First-principles data

monoclinic Hf$_2$AsO$_2$Br [P2$_1$, no. 4] was studied in PBEsol0, where its computed band gap equals 2.56 eV.